First-principles data

Task: estimate the PBEsol+D3(BJ) result for an orthorhombic CdHgS₂(010) slab in Pmc2₁ (t_film = 21.5 Å).
Answer: E_vac − E_VBM 5.87 eV

Task: estimate the r²SCAN result for a monoclinic Cd₅S₃Se₂(010) slab in Cm (t_film = 4.2 Å).
Answer: theoretical electronic band gap 2.41 eV

Task: estimate the N12 result for Mn replacing Cr (MnCr) in monoclinic CrHfCN in Cm (on 1 of 8 sublattice sites) (remark: doubtful: it includes the strain energy of another functional's geometry).
Answer: energy of substitution 0.56 eV

Task: estimate the PBEsol+D3 result for a neutral missing S atom (VS) (next to 4 Zn) in monoclinic Mg₂CdZn₃S₆ in Cm (24-atom cell, μi = μi(pure element)) (remark: doubtful: it includes the strain energy of another functional's geometry).
Answer: E_form 4.37 eV

Task: estimate the PBEsol result for a (100) film of ZrCoBC (about 10 Å thick (on the ordered crystal's own axes)).
Answer: density of electronic states g(E) within roughly 0.2 eV on either side of the Fermi level 0.505 states/eV per atom

Q: What does EAM (force field) give for FeCo3Ni2 in P3m1 (remark: without LO-TO splitting)?
A: The maximum zone-center phonon frequency (no LO-TO splitting) is 312 cm^-1.

Q: What does r²SCAN give for a monoclinic Pd₂AuCu₂(001) slab in C2/m (t_film = 8.6 Å)?
A: The surface energy is 1.71 J/m^2.

Q: What does SOGGA give for a (110) slab of Y₂CuGa (~7 Å thick, outermost Ga replaced by Al)?
A: The work function Φ is 3.71 eV.

Q: What does r²SCAN give for tetragonal Cs₂UI₅Br in I4mm?
A: The theoretical electronic band gap is 0.26 eV.

Q: What does HISS give for Sr replacing Ba (SrBa) in rhombohedral Ba₂Mg₃Ag in R-3m (on 1 of 8 sublattice sites)?
A: The density of electronic states g(E) within roughly 0.4 eV on either side of the Fermi level is 0.727 states/eV per atom.

Task: estimate the HSE06 result for a two-dimensional crystal of triclinic PdSeICl in P-1 (2-layer-thick film) (remark: doubtful: the cells may differ in a second way, such as a distortion that only some of them made, so their differences needn't come from the stated change).
Answer: electron affinity χ 4.56 eV

Task: estimate the HSE06 result for tetragonal W₅Mo₃ in P4/mmm.
Answer: density of electronic states g(E) within roughly 0.4 eV on either side of the Fermi level 0.390 states/eV per atom

Task: estimate the PBEsol result for Au replacing Al (AuAl) (site 1 of 2) in rhombohedral Al₄Zr₂C₅ in R-3m (on 1 of 12 sublattice sites).
Answer: energy of substitution 4.92 eV

Q: What does optB88-vdW give for triclinic Mn₂CuAs₂O₈ in P-1?
A: The largest local spin magnetic moment μ_spin is 4.463 μB.

Q: What does SCAN+rVV10 give for triclinic RaBr₄ in P-1 (remark: doubtful: it includes the strain energy of another functional's geometry)?
A: The enthalpy of formation is -1.70 eV atom⁻¹.

Task: estimate the PBEsol result for Mg replacing Zn (MgZn) in monoclinic LaZnC in C2/m (on 1 of 8 sublattice sites).
Answer: energy of substitution 0.64 eV